Simulation summary

Within r2SCAN+rVV10, rhombohedral mercury indium zirconium bromide (HgIn₂ZrBr₆) (R3, #146) is found to have a basal-plane hole effective mass of 3.1 m_0 and a mh* (∥ c) of 3.5 m_0.

orthorhombic At₂Li₅N (Immm, #71) was studied in r2SCAN, where its mh* (∥ c) equals 2.8 m_0, its mh* along a equals 3.5 m_0 and its m*h,b equals 29 m_0.

monoclinic O₁₇P₆Sr₂ (P2₁, #4) was studied in r2SCAN, where its hole effective mass at 3° from the a axis equals 14 m_0 and its m*h,b equals 46 m_0.

triclinic cesium bismuth copper bromide (CsBiCuBr₆) (P1, #1) was studied in r2SCAN+rVV10, where its valence-band hole effective mass at an angle of 6° to c equals 2.2 m_0, its effective mass of holes at an angle of 8° to [110] equals 3.2 m_0 and its effective mass of holes at an angle of 6° to [11̄0] equals 4.9 m_0.

Within r2SCAN, monoclinic CsRb₃Cd₂Pb₂ intermetallic (Pm, #6) is found to have an effective mass of holes at an angle of 12° to [101̄] of 0.82 m_0, a m*h,b of 2.0 m_0 and an effective mass of holes at an angle of 14° to [101] of 4.1 m_0.

monoclinic HO₅SY (P2₁/c, #14) was studied in r2SCAN, where its hole effective mass at 12° from the a axis equals 6.3 m_0, its m*h,b equals 6.9 m_0 and its effective mass of holes at 12° to the ab-plane normal equals 13 m_0.

triclinic C₂₂H₁₀Br₂F₄ (P1̄, #2) was studied in r2SCAN+rVV10, where its effective mass of holes at an angle of 19° to [011] equals 7.2 m_0, its effective mass of holes at an angle of 19° to [101] equals 19 m_0 and its effective hole mass along a direction tilted 19° from the normal to the b–c plane equals 43 m_0.

Within r2SCAN, BaSbAsO6 (P312) is found to have a basal-plane hole effective mass of 5.2 m_0 and a mh* (∥ c) of 4.8 m_0.

monoclinic Ba₂O₂₁Se₂Ta₆ (C2/m, #12) was studied in r2SCAN, where its mh* along a equals 1.9 m_0 and its m*h,b equals 2.7 m_0.

Ba2SnTe4 (P21/c) was studied in r2SCAN+rVV10, where its effective mass of holes at 8° to the ab-plane normal equals 0.23 m_0, its m*h,b equals 1.4 m_0 and its hole effective mass at 8° from the a axis equals 1.9 m_0.

Within r2SCAN+rVV10, C12H10HgSe2 (P21/c) is found to have a mh* (∥ c) of 1.1 m_0, a m*h,b of 1.4 m_0 and an effective hole mass mh along the reciprocal axis a* of 26 m_0.

tetragonal C₆H₁₀AuCl (P4₁, #76) was studied in r2SCAN+rVV10, where its mh* (∥ c) equals 0.92 m_0.